Simulation summary

crystal	space group	case	functional	calculated smallest direct gap [eV]
Mg2Zn3Te5(010) surface	R3m	thickness t = 6.6 Å	PBE+D3	2.339
K2Pb2Si2O7(10-10) surface	P-3	thickness t = 5.0 Å	HSE06+D3(BJ)	4.352